15R-carborundum (11-20), SiC termination above SiC, from the bulk band edges / hybrid DFT (HSE06) / valence band maximum below the vacuum level 6.46 eV [measured: SiC (phase not stated): ionisation energy 6.5 eV (approximate value)]